Calculated properties

a-TiO₂–Al₂O₃ (90.1 mol% TiO₂, 9.9 mol% Al₂O₃) was studied in r2SCAN+rVV10 (remark: a learned potential made the glass; this method failed its lab check; its conductivities tend to be low), where its Allen-Feldman thermal conductivity at 100 K equals 0.527 W m⁻¹ K⁻¹, its Allen-Feldman thermal conductivity at 150 K equals 0.794 W m⁻¹ K⁻¹, its Allen-Feldman thermal conductivity at 200 K equals 0.991 W m⁻¹ K⁻¹, its Allen-Feldman thermal conductivity at 250 K equals 1.13 W m⁻¹ K⁻¹, its Allen-Feldman thermal conductivity at 400 K equals 1.36 W m⁻¹ K⁻¹ and its Allen-Feldman thermal conductivity at 500 K equals 1.44 W m⁻¹ K⁻¹.
a-HfO₂–Sc₂O₃–ZrO₂ (61.7 mol% HfO₂, 14.3 mol% Sc₂O₃, 24 mol% ZrO₂) was studied in r2SCAN+rVV10 (remark: a learned potential made the glass; this method failed its lab check; its conductivities tend to be low), where its Allen-Feldman thermal conductivity at 100 K equals 0.422 W m⁻¹ K⁻¹, its Allen-Feldman thermal conductivity at 150 K equals 0.607 W m⁻¹ K⁻¹, its Allen-Feldman thermal conductivity at 200 K equals 0.744 W m⁻¹ K⁻¹, its Allen-Feldman thermal conductivity at 250 K equals 0.842 W m⁻¹ K⁻¹, its Allen-Feldman thermal conductivity at 400 K equals 0.996 W m⁻¹ K⁻¹ and its Allen-Feldman thermal conductivity at 500 K equals 1.04 W m⁻¹ K⁻¹.
a-Ge₅₀Sb₁₁Se₃₉ (at.%) was studied in r2SCAN+rVV10 (remark: a learned potential made the glass; this method failed its lab check; its conductivities tend to be low), where its Allen-Feldman thermal conductivity at 100 K equals 0.181 W m⁻¹ K⁻¹, its Allen-Feldman thermal conductivity at 150 K equals 0.194 W m⁻¹ K⁻¹, its Allen-Feldman thermal conductivity at 200 K equals 0.200 W m⁻¹ K⁻¹, its Allen-Feldman thermal conductivity at 250 K equals 0.203 W m⁻¹ K⁻¹, its Allen-Feldman thermal conductivity at 400 K equals 0.206 W m⁻¹ K⁻¹ and its Allen-Feldman thermal conductivity at 500 K equals 0.207 W m⁻¹ K⁻¹.
Within r2SCAN+rVV10, a-Ge₄₄Te₅₀Se₆ (at.%) (remark: a learned potential made the glass; this method failed its lab check; its conductivities tend to be low) is found to have an Allen-Feldman thermal conductivity at 600 K of 0.162 W m⁻¹ K⁻¹.
a-Sb₁₈Te₃₁Se₅₁ (at.%) was studied in r2SCAN+rVV10 (remark: a learned potential made the glass; this method failed its lab check; its conductivities tend to be low), where its Allen-Feldman thermal conductivity at 600 K equals 0.155 W m⁻¹ K⁻¹.
Within r2SCAN+rVV10, a-Ta₂O₅–HfO₂–Al₂O₃ (39.1 mol% Ta₂O₅, 43.8 mol% HfO₂, 17.2 mol% Al₂O₃) (remark: a learned potential made the glass; this method failed its lab check; its conductivities tend to be low) is found to have an Allen-Feldman thermal conductivity at 100 K of 0.364 W m⁻¹ K⁻¹, an Allen-Feldman thermal conductivity at 150 K of 0.504 W m⁻¹ K⁻¹, an Allen-Feldman thermal conductivity at 200 K of 0.612 W m⁻¹ K⁻¹, an Allen-Feldman thermal conductivity at 250 K of 0.693 W m⁻¹ K⁻¹, an Allen-Feldman thermal conductivity at 400 K of 0.835 W m⁻¹ K⁻¹ and an Allen-Feldman thermal conductivity at 500 K of 0.882 W m⁻¹ K⁻¹.
Within r2SCAN+rVV10, a-HfO₂–Al₂O₃–ZrO₂ (78.7 mol% HfO₂, 12.4 mol% Al₂O₃, 9 mol% ZrO₂) (remark: a learned potential made the glass; this method failed its lab check; its conductivities tend to be low) is found to have an Allen-Feldman thermal conductivity at 600 K of 0.987 W m⁻¹ K⁻¹.
Within r2SCAN+rVV10, amorphous Al80Li20 oxide (remark: a learned potential made the glass; this method failed its lab check; its conductivities tend to be low) is found to have an Allen-Feldman thermal conductivity at 100 K of 0.565 W m⁻¹ K⁻¹, an Allen-Feldman thermal conductivity at 150 K of 0.894 W m⁻¹ K⁻¹, an Allen-Feldman thermal conductivity at 200 K of 1.15 W m⁻¹ K⁻¹, an Allen-Feldman thermal conductivity at 250 K of 1.33 W m⁻¹ K⁻¹, an Allen-Feldman thermal conductivity at 400 K of 1.64 W m⁻¹ K⁻¹ and an Allen-Feldman thermal conductivity at 500 K of 1.74 W m⁻¹ K⁻¹.
amorphous Ge41Sb7Se28S24 was studied in r2SCAN+rVV10 (remark: a learned potential made the glass; this method failed its lab check; its conductivities tend to be low), where its Allen-Feldman thermal conductivity at 100 K equals 0.173 W m⁻¹ K⁻¹, its Allen-Feldman thermal conductivity at 150 K equals 0.188 W m⁻¹ K⁻¹, its Allen-Feldman thermal conductivity at 200 K equals 0.194 W m⁻¹ K⁻¹, its Allen-Feldman thermal conductivity at 250 K equals 0.198 W m⁻¹ K⁻¹, its Allen-Feldman thermal conductivity at 400 K equals 0.202 W m⁻¹ K⁻¹ and its Allen-Feldman thermal conductivity at 500 K equals 0.203 W m⁻¹ K⁻¹.
Within r2SCAN+rVV10, amorphous Ti88Sr12 oxide (remark: a learned potential made the glass; this method failed its lab check; its conductivities tend to be low) is found to have an Allen-Feldman thermal conductivity at 600 K of 1.31 W m⁻¹ K⁻¹.
a-SiO₂–La₂O₃–TeO₂ (38.7 mol% SiO₂, 7.5 mol% La₂O₃, 53.8 mol% TeO₂) was studied in r2SCAN+rVV10 (remark: a learned potential made the glass; this method failed its lab check; its conductivities tend to be low), where its Allen-Feldman thermal conductivity at 600 K equals 0.597 W m⁻¹ K⁻¹.
a-SiO₀.₈₄N₀.₇₇ was studied in r2SCAN+rVV10 (remark: a learned potential made the glass; this method failed its lab check; its conductivities tend to be low), where its Allen-Feldman thermal conductivity at 100 K equals 0.455 W m⁻¹ K⁻¹, its Allen-Feldman thermal conductivity at 150 K equals 0.707 W m⁻¹ K⁻¹, its Allen-Feldman thermal conductivity at 200 K equals 0.898 W m⁻¹ K⁻¹, its Allen-Feldman thermal conductivity at 250 K equals 1.04 W m⁻¹ K⁻¹, its Allen-Feldman thermal conductivity at 400 K equals 1.30 W m⁻¹ K⁻¹ and its Allen-Feldman thermal conductivity at 500 K equals 1.40 W m⁻¹ K⁻¹.
a-As₁₉Te₃₄Se₄₇ (at.%) was studied in r2SCAN+rVV10 (remark: a learned potential made the glass; this method failed its lab check; its conductivities tend to be low), where its Allen-Feldman thermal conductivity at 600 K equals 0.138 W m⁻¹ K⁻¹.
Within r2SCAN+rVV10, a-HfO₂–SiO₂–MgO (57 mol% HfO₂, 35 mol% SiO₂, 8 mol% MgO) (remark: a learned potential made the glass; this method failed its lab check; its conductivities tend to be low) is found to have an Allen-Feldman thermal conductivity at 600 K of 0.780 W m⁻¹ K⁻¹.
Within r2SCAN+rVV10, a-Ta₂O₅–BaO–TiO₂–WO₃ (35.1 mol% Ta₂O₅, 25.7 mol% BaO, 23 mol% TiO₂, 16.2 mol% WO₃) (remark: a learned potential made the glass; this method failed its lab check; its conductivities tend to be low) is found to have an Allen-Feldman thermal conductivity at 600 K of 0.677 W m⁻¹ K⁻¹.
a-Ge₁₄Si₃₆S₅₀ (at.%) was studied in r2SCAN+rVV10 (remark: a learned potential made the glass; this method failed its lab check; its conductivities tend to be low), where its Allen-Feldman thermal conductivity at 600 K equals 0.287 W m⁻¹ K⁻¹.
a-Na₂O–SiO₂–Al₂O₃ (25.4 mol% Na₂O, 50.7 mol% SiO₂, 23.9 mol% Al₂O₃) was studied in r2SCAN+rVV10 (remark: a learned potential made the glass; this method failed its lab check; its conductivities tend to be low), where its Allen-Feldman thermal conductivity at 600 K equals 1.02 W m⁻¹ K⁻¹.
Within r2SCAN+rVV10, amorphous GeS2 (remark: a learned potential made the glass; this method failed its lab check; its conductivities tend to be low) is found to have an Allen-Feldman thermal conductivity at 600 K of 0.235 W m⁻¹ K⁻¹.
a-Al₀.₆Hf₀.₂₈Si₀.₁₂O₁.₀₃N₀.₄₄ was studied in r2SCAN+rVV10 (remark: a learned potential made the glass; this method failed its lab check; its conductivities tend to be low), where its Allen-Feldman thermal conductivity at 100 K equals 0.370 W m⁻¹ K⁻¹, its Allen-Feldman thermal conductivity at 150 K equals 0.570 W m⁻¹ K⁻¹, its Allen-Feldman thermal conductivity at 200 K equals 0.729 W m⁻¹ K⁻¹, its Allen-Feldman thermal conductivity at 250 K equals 0.850 W m⁻¹ K⁻¹, its Allen-Feldman thermal conductivity at 400 K equals 1.06 W m⁻¹ K⁻¹ and its Allen-Feldman thermal conductivity at 500 K equals 1.13 W m⁻¹ K⁻¹.
Within r2SCAN+rVV10, a-H₄₉Si₅₁ (mass density 1.983 g cm⁻³) (remark: a learned potential made the glass; this method failed its lab check; its conductivities tend to be low) is found to have an Allen-Feldman thermal conductivity at 100 K of 0.329 W m⁻¹ K⁻¹, an Allen-Feldman thermal conductivity at 150 K of 0.416 W m⁻¹ K⁻¹, an Allen-Feldman thermal conductivity at 200 K of 0.475 W m⁻¹ K⁻¹, an Allen-Feldman thermal conductivity at 250 K of 0.517 W m⁻¹ K⁻¹, an Allen-Feldman thermal conductivity at 400 K of 0.585 W m⁻¹ K⁻¹ and an Allen-Feldman thermal conductivity at 500 K of 0.606 W m⁻¹ K⁻¹.
a-Se₈₀Sb₂₀ was studied in r2SCAN+rVV10 (remark: a learned potential made the glass; this method failed its lab check; its conductivities tend to be low), where its Allen-Feldman thermal conductivity at 100 K equals 0.132 W m⁻¹ K⁻¹, its Allen-Feldman thermal conductivity at 150 K equals 0.138 W m⁻¹ K⁻¹, its Allen-Feldman thermal conductivity at 200 K equals 0.140 W m⁻¹ K⁻¹, its Allen-Feldman thermal conductivity at 250 K equals 0.141 W m⁻¹ K⁻¹, its Allen-Feldman thermal conductivity at 400 K equals 0.143 W m⁻¹ K⁻¹ and its Allen-Feldman thermal conductivity at 500 K equals 0.143 W m⁻¹ K⁻¹.
a-ZrO₂–Ta₂O₅–Y₂O₃ (69.3 mol% ZrO₂, 22.9 mol% Ta₂O₅, 7.8 mol% Y₂O₃) was studied in r2SCAN+rVV10 (remark: a learned potential made the glass; this method failed its lab check; its conductivities tend to be low), where its Allen-Feldman thermal conductivity at 100 K equals 0.421 W m⁻¹ K⁻¹, its Allen-Feldman thermal conductivity at 150 K equals 0.588 W m⁻¹ K⁻¹, its Allen-Feldman thermal conductivity at 200 K equals 0.710 W m⁻¹ K⁻¹, its Allen-Feldman thermal conductivity at 250 K equals 0.798 W m⁻¹ K⁻¹, its Allen-Feldman thermal conductivity at 400 K equals 0.939 W m⁻¹ K⁻¹ and its Allen-Feldman thermal conductivity at 500 K equals 0.984 W m⁻¹ K⁻¹.
a-SiO₂–P₂O₅–Y₂O₃ (67.5 mol% SiO₂, 17.2 mol% P₂O₅, 15.2 mol% Y₂O₃) was studied in r2SCAN+rVV10 (remark: a learned potential made the glass; this method failed its lab check; its conductivities tend to be low), where its Allen-Feldman thermal conductivity at 100 K equals 0.378 W m⁻¹ K⁻¹, its Allen-Feldman thermal conductivity at 150 K equals 0.502 W m⁻¹ K⁻¹, its Allen-Feldman thermal conductivity at 200 K equals 0.585 W m⁻¹ K⁻¹, its Allen-Feldman thermal conductivity at 250 K equals 0.644 W m⁻¹ K⁻¹, its Allen-Feldman thermal conductivity at 400 K equals 0.753 W m⁻¹ K⁻¹ and its Allen-Feldman thermal conductivity at 500 K equals 0.794 W m⁻¹ K⁻¹.
Within r2SCAN+rVV10, a-Al₀.₅₆Si₀.₄₄O₀.₇₉N₀.₆₂ (remark: a learned potential made the glass; this method failed its lab check; its conductivities tend to be low) is found to have an Allen-Feldman thermal conductivity at 600 K of 1.67 W m⁻¹ K⁻¹.